* Ta3Ge4Si2(001) surface [C2, No. 5], 13.4 Å thick: optB88-vdW (remark: doubtful: it includes the strain energy of another functional's geometry) surface energy 2.00 J/m2
* hcp Au(0001) surface [P6_3/mmc, No. 194], 12.2 Å thick: DFT-PBE surface energy 0.65 J/m2; vs experimental value: Au (Fm-3m): mean surface energy = 1.41 J/m² (near melting point)
* corundum-type Ga2O3(0001) surface, 9.0 Å thick: MACE-MPA-0 (machine-learned potential) surface energy 0.98 J/m2
* Ga4P2AsSb(11-20) surface [R3m, No. 160], 6.0 Å thick: MACE-MPA-0 (machine-learned potential) surface energy 0.54 J/m2
* KFe2As2 [I4/mmm], (101) surface, 7.1 Å film: DFT-PBEsol surface energy 1.04 J/m2
* GeSiO4 [I41md], (110) surface, 6.5 Å film: DFT-PBEsol surface energy 1.10 J/m2
* ZrNb2CN2(010) surface [Immm, No. 71], 6.7 Å thick: MACE-MPA-0 (machine-learned potential) surface energy 1.43 J/m2
* Ti2Ga(10-10) surface [P6_3/mmc, No. 194], 11.6 Å thick: DFT-PBEsol surface energy 2.34 J/m2
* LaBiAl2O6 [I-42m], (100) surface, 10.7 Å film: DFT-PBE surface energy 1.09 J/m2
* ZrSiO4(100) surface [I-4m2, No. 119], 3.7 Å thick: SevenNet-0 (machine-learned potential) surface energy 0.50 J/m2
* PdNiSi2(010) surface [Pmc2_1, No. 26], 17.5 Å thick: DFT-PBEsol surface energy 2.04 J/m2
* CsCNS(100) surface [Pnma, No. 62], 7.9 Å thick: rev-vdW-DF2 (remark: doubtful: it includes the strain energy of another functional's geometry) surface energy 0.23 J/m2